DFT results

HSE06-D3(BJ)//r²SCAN+rVV10 predicts that the reaction Ni(HCOO)2* + 2 H* (on O) → Ni vacancy holding 2 H + Ni(HCOO)2(g) at a top Ni atom (originally bonded to 5 O) on NiO (100) surface, no adsorbates (1.38 nm² cell) (remark: not checked against measurements; another spin state is close in energy) has a desorption energy of the etching product of 3.21 eV.

r²SCAN + one-dimensional multiphonon theory with HSE06 coupling predicts that a substitutional arsenic impurity at the oxygen site in monoclinic HfO₂ (on the O site with 4 Hf neighbours at a mean 2.20 Å, net spin 0 μB at charge +3 and 1 μB at charge +2, in a metastable form at charge +2) (remark: it has rearranged away from the named sites; one charge is never the lowest (negative U); from an extrapolated curve; near or past the s-wave limit, so it only shows fast capture; such values missed their lab check badly, and real capture can be far faster) has an electron capture cross section by direct multiphonon emission at 300 K for the defect in charge state +3 of 1.7e-13 cm².

PBEsol ΔSCF on r²SCAN+rVV10 geometries gives a C atom (bonded to 3 H and Al) of intact adsorbed AlMe2(OiPr) on bare Mo(110) slab (coverage 0.89 per nm²) (remark: not checked against measurements; at best metastable, as a reacted form is lower) a C 1s binding energy plus adsorbate-free surface work function, minus the 1s binding energy of C bonded to 3 H and Al in gaseous dimethylaluminium isopropoxide of -1.36 eV.

rev-vdW-DF2 gives the reaction Al(iPr-amd)(C2H5)2* → Al(iPr-amd)(C2H5)* + C2H5* on Al/Ni-terminated NiAl(110) (iPr-amd: N,N'-diisopropylacetamidinate) (remark: this method missed its lab check) an E_TS − E_IS, with the adsorbed reactant as initial state of 0.79 eV and a TS energy vs. gas-phase reactant of -0.14 eV.

LAK on r²SCAN geometries predicts that an O atom (bonded to 2 Ga and 1 Zn; 2.96 Å from the defect) at an O vacancy holding one H (charge -1; as H on metal; the missing O was bonded to 1 Ga and 2 Zn; nearest metals Zn at 1.9 Å, Ga at 2.0 Å, Zn at 2.1 Å, Ga at 2.6 Å and Zn at 2.9 Å) in amorphous InGaZnO₄ (a-InGaZnO₄) (remark: such values missed their lab check; a learned potential made the glass; metals trap two of the electrons, and in HSE06 such forms are almost never as stable as charge +1; includes a lasting rearrangement of the glass) has a ¹⁷O quadrupole coupling constant (C_Q) of 4.69 MHz.

RPBE on r²SCAN geometries predicts that a substitutional tungsten impurity at the vanadium site in vanadium nitride VN (P-6m2) (remark: not checked against measurements) has a dissolution energy of W with elemental bulk W and V as reference states of 1.19 eV.

rev-vdW-DF2//r²SCAN+rVV10 predicts that the reaction [C2H3O2]* + RuCp2 → C5H5* + [C2H3O2]Ru(C5H5) (RuCp2 = bis(cyclopentadienyl)ruthenium) at a full inhibitor layer of acetic acid (bound by AcOH + OH* → C2H3O2* + H2O; 0.7 per nm²) on methyl-terminated amorphous SiO₂ with residual OH (2.8 Si-CH₃ and 1.4 OH per nm²), a model of SiOCH (1.45 nm² cell) (remark: not checked against measurements; a higher saddle may lie on the way; from a constrained structure, not a true saddle; one patch of a glass that a learned potential made; the slab may have a lower form) has an E_TS relative to the separated reactants of 3.00 eV and a ΔE‡ (from the adsorbed state) of 3.50 eV.

RPBE//r²SCAN+rVV10 predicts that the vacancy left by removing a top Ni atom (originally bonded to 5 F) and 2 F on (110) NiF₂ (1.20 nm² cell) (remark: not checked against measurements) has a change in energy once the other metal atoms can change sites of -0.67 eV.

B3LYP-D4/C-PCM with no outer waters predicts that [RuO(OH)₄] (solvent: water) (distorted square pyramidal, singlet) has a d(Ru–O_oxo) of 1.636 angstrom and a ruthenium–hydroxide bond length of 1.893 angstrom.

LAK on r²SCAN geometries gives SnO2 (P42/mnm) with Mo on 4.17% of the Sn sites (1.1×10²¹ cm⁻³) (periodic array of neutral dopants, at the undoped r2SCAN lattice, no spin-orbit coupling) (remark: not checked against measurements) a conduction electron group velocity as a fraction of the undoped band's at the filling level for one electron per dopant atom, corrected for folding by the dopant superlattice of 0.95, a spectral weight retained by the unfolded CB at the energy that one electron per dopant would fill it to of 96 %, a Mo character of the CB (at E_F for 1 e⁻ per dopant) of 0.6 % and a replaced-atom character of the undoped conduction band at the energy corresponding to a filling of one electron per dopant of 2.3 %.

PBEsol + Boltzmann transport gives N-adsorbed fcc Rh(111), 1 N atom per simulation cell (100 Å² surface cell) (remark: the same calculation in r2SCAN missed its lab check) a drift-momentum loss fraction 1 − p on electron scattering (specular = 0) of 0.777, a resistivity size-effect coefficient per surface, Δρ × t, thick-film limit of 4.06 μΩ cm nm, a diffuse scattering cross-section per defect, σ_diff of 15.5 Å² and a rise in ρd above the clean-surface value, normalised to one defect per nm² of 0.81 μΩ cm nm.

r²SCAN+rVV10 predicts that hydroxylated wurtzite ZnO(0001), with 5.6 bridging OH per nm², after adsorbing 0.9 HF per nm² (1.08 nm² cell) (remark: a rebuilt layer, which a real surface needn't reach; the polar slab has an unscreened field) has a mean Bader charge of added H bonded to 1 O of 0.62 e and an average H-O distance for added H with 1 bonded O neighbors of 0.985 angstrom.

ωB97M-V//ωB97X-D3(BJ) gives gaseous RuCl2Br2 (name: dibromodichlororuthenium) an E(cation, optimized) − E(cation, neutral geometry) of -0.06 eV and an energy change of the anion on relaxation from the neutral geometry of -1.03 eV.

transition-state theory on r²SCAN+rVV10 predicts that the reaction Mg-O + HF → Mg-F + H-O of one molecule with one Mg-O bond in non-crystalline MgSiO₃ (at one 3.05 Å bond picked as typical, with the attacked Mg bonded to 5 O, and the leaving O to 2 Si at angles of 77° and 149° to the bond) (remark: not checked against measurements; a learned potential made the glass; other bonds change too; may be several orders of magnitude too high; the search is unsure in glasses with a metal; the attacked bond doesn't fully break; counted from a lower form of the glass; no tunnelling or back reaction) has a log10 of the number of reactions per bond per second at 25 °C when equilibrated with the gas at 1 bar of -5.4.

B2GP-PLYP-D3(BJ)//ωB97X-D3(BJ) predicts that the fragmentation of an isolated SnF(OH)₂ molecule into SnF(OH)⁻ and OH upon electron attachment (remark: not checked against measurements) has a thermodynamic threshold energy at 0 K of 0.86 eV.

DFT (LDA) gives La,Nb-codoped polar orthorhombic Hf₀.₅Zr₀.₅O₂ (Pca2₁) with 12.5% La and 12.5% Nb on the cation sites (stress-free, one quasi-random Hf12Zr12La4Nb4O64 cell, uniform polarization reversal through the tetragonal structure) (remark: not checked against measurements) a polarization switching barrier of 20.8 meV per formula unit, an energy of the switched state referenced to the as-built state, dopants staying on the same sites of -10.2 meV per formula unit and a spontaneous polarization P_s (half the switched charge along c) of 50.5 μC cm⁻².

r²SCAN+rVV10 gives MoCl5 adsorbed on a full inhibitor layer of trimethoxy(propyl)silane (bound by Si(nPr)(OMe)3 + H* → SiC5H13O2* + CH4O; 2.0 per nm²) on amorphous TiO₂ with 4.1×10¹⁴ OH/cm² (1.46 nm² cell) (remark: one patch of a glass that a learned potential made) a closest Mo···O contact, Mo of the molecule to O of an inhibitor of 2.57 angstrom, an elevation of the precursor's Mo above the highest non-hydrogen atom of the undisturbed layer of -1.1 angstrom and a q_Bader of the adsorbed molecule of -0.05 e.

DFT-HSE06 gives a substitutional iron impurity at the zirconium site in monoclinic ZrO₂ (charge +2, spin 3, about C1 symmetry, nucleus: Zr with 7 O at 2.04 to 2.28 Å, 3.13 Å from the atom with the most spin) a spin-up minus spin-down electron count in the atom's Voronoi cell of 0.001 electrons, a N_s↑ − N_s↓ in the atom's PAW sphere of 0.002 electrons, a l = 1 component of the spin population in the atom's PAW sphere of 0.001 electrons and a d-orbital spin population in the atom's PAW sphere of -0.001 electrons.

PBE0-D3(BJ)//ωB97X-D3(BJ) gives the dissociation of GeOI₂ into GeI₂ and O in the gas phase (remark: not checked against measurements) a bond strength (BDE, 0 K) of 3.41 eV.

rev-vdW-DF2//r²SCAN+rVV10 predicts that the reaction HfCl4 → HfCl3* + Cl* at a full inhibitor layer of thiophene (bound by thiophene → C4H4S*; 2.5 per nm²), less one molecule per cell, on Ru(0001) (clean surface) (1.57 nm² cell) (remark: not checked against measurements; an unconfirmed saddle) has an E_TS relative to the separated reactants of -1.94 eV and an inhibitor-induced shift in transition-state energy (inhibited minus uninhibited surface, each at its best site) of 0.38 eV.

r²SCAN-D4//ωB97X-D3(BJ) predicts that the gas-phase ligand exchange TiCpCl3 + AlH3 → TiHCpCl2 + AlH2Cl (remark: not checked against measurements) has an enthalpy of the singlet transition state for step 2 of 2 relative to the separated reactants at 298 K of -74.7 kJ/mol.

DFT-HSE06 predicts that Ni on In's site in bixbyite In2O3 (Ia-3) (charge -1, spin 1, on the In site with 6 O at a mean 2.18 Å, about S6 symmetry, nucleus: O with 4 In at 2.13 to 2.23 Å, 4.55 Å from the atom with the most spin, mean of 6 alike) has a ¹⁷O isotropic hyperfine coupling constant of -0.48 MHz, an anisotropic ¹⁷O hyperfine coupling constant b (A∥ = a + 2b) of -0.20 MHz, an e²qQ/h for ¹⁷O of 1.52 MHz, a η_EFG of 0.60, a spin-up minus spin-down electron count in the atom's Voronoi cell of 0.002 electrons and a l = 1 component of the spin population in the atom's PAW sphere of 0.001 electrons.

LC-ωPBE-D3(BJ)/SMD//B3LYP-D4 predicts that the aqueous cleavage of the Ge-O bond of Ge(OH)3-OGeH3 (a cluster model of GeO2) by H2O2 (keeping its O-O bond) (3 further explicit waters, etchant at 1 mol/L, associative path) (remark: this method missed its lab check; the vibrations don't confirm a saddle) has a G_rel of the 1st TS (forming Ge–O bond, 25 °C, zero at separated reactants) of 53.9 kJ/mol.

PBE0-D3(BJ)//ωB97X-D3(BJ) predicts that the gas-phase dissociative ionization e⁻ + WCl5(NHMe2) → WCl5 + HNMe2⁺ + 2 e⁻ (remark: not checked against measurements) has a thermodynamic threshold energy at 0 K of 9.36 eV.

DFT-r2SCAN gives an O atom (neighbours Ga at 1.80 Å (which has 3 O), Zn at 2.08 Å (5 O), Zn at 2.13 Å (4 O); 2.07 Å from the defect) at an O vacancy (charge +1; the missing O was bonded to 1 In, 1 Ga and 2 Zn; nearest metals Ga at 1.6 Å, In at 2.1 Å, Zn at 2.2 Å, Zn at 2.9 Å and Zn at 2.9 Å) in amorphous indium gallium zinc oxide with an atomic ratio of In:Ga:Zn = 5:1:6 (remark: a learned potential made the glass; it may ionize in a larger cell; this form is never the stable one in HSE06) a N_s↑ − N_s↓ in the atom's PAW sphere of 0.005 electrons and a p contribution to the atom's net spin in its projector augmented-wave (PAW) sphere of 0.081 electrons.

r²SCAN + defect scattering theory gives substitutional Cl (Cl_Zr) in the off-centre configuration in intermetallic Zr₄Al₃ (P6/mmm) (the 2d Zr site) (remark: not checked against measurements) a Tr(Δρ_0)/(3c) (c → 0) of 51.5 μΩ cm per at.%, a dρ_0,a/dc (c → 0) of 68.5 μΩ cm per at.% and a Δρ_0,c per at.% in the dilute limit of 17.3 μΩ cm per at.%.

optB88-vdW//r²SCAN+rVV10 gives the reaction OH* + FC6H4NH2 → C6H5FN* + H2O on amorphous Al₂O₃ with 7.2×10¹⁴ OH/cm² (1.11 nm² cell) (remark: r2SCAN+rVV10 missed its lab check on barriers; one patch of a glass that a learned potential made; the slab has a lower form) a ΔE‡ (from the adsorbed state) of 1.53 eV and an E_TS relative to the separated reactants of 0.02 eV.

r²SCAN+rVV10//rev-vdW-DF2 gives the reaction WO2I* → WOI* + O* on W(110) (remark: this method puts whole depositions too far uphill) a ΔE of reaction with adsorbates at infinite separation of -1.13 eV.

LAK on r²SCAN geometries predicts that an H atom (neighbours Zn at 1.72 Å (which has 4 O), Zn at 1.76 Å (4 O); nearest O at 2.52 and 2.59 Å) at interstitial H (charge -1; as H on metal; nearest metals Zn at 1.7 Å, Zn at 1.8 Å, Ga at 2.5 Å, Zn at 3.1 Å and Ga at 3.3 Å) in a-GaZnO (Ga:Zn = 1:1) (remark: such values missed their lab check, which had only other elements; a learned potential made the glass; usually not the lowest form at this charge; the sign means little, as η is near 1) has a C_Q(²H) of 0.041 MHz and a quadrupolar asymmetry of 0.95.

ωB97M-V//ωB97X-D3(BJ) gives CHCl⁻(g) → CH(g) + Cl⁻(g) (remark: not checked against measurements) a dissociation energy D_0 of 1.68 eV.

rev-vdW-DF2//r²SCAN+rVV10 gives C₂H₄ adsorbed on OH-terminated 4H-SiC(0001), with one OH on each top Si atom (coverage 1.02 per nm², intact) (remark: not checked against measurements; an idealized termination) an adsorbate binding energy E_b (more negative = stronger binding) of -0.18 eV.

r²SCAN+rVV10 gives an unsupported 12-cation-layer (100) slab cleaved from ferroelectric o-Hf₀.₅Zr₀.₅O₂ (Pca21) (polar axis c, Hf and Zr in alternate planes, bare) (remark: not checked against measurements) an average bond length of 2-fold coordinated O at the positive polar surface of 2.02 angstrom, a ⟨q_Bader⟩ of O_2c at the positive polar surface of -1.27 e, an average bond length of 3-fold coordinated O at the positive polar surface of 2.08 angstrom, a ⟨q_Bader⟩ of O_3c at the positive polar surface of -1.31 e, an average bond length of 4-fold coordinated O at the positive polar surface of 2.23 angstrom and a ⟨q_Bader⟩ of O_4c at the positive polar surface of -1.34 e.